Calculations on intermetallic Ag$_4$Au$_5$Cu (P2/m) with r2SCAN+SOC (remark: doubtful: it includes the strain energy of another functional's geometry) yield a mixing energy relative to Ag$_9$Cu and Au$_9$Cu in the P2/m structure of -75.20 meV/atom.
Calculations on intermetallic Ag$_2$Au$_7$Cu (Pm) with PET-OMat-S (machine-learned potential) (remark: doubtful: the cell and its end members may not have kept one structure) yield a mixing energy relative to Ag$_9$Cu and Au$_9$Cu in the P2/m structure of -38.66 meV/atom.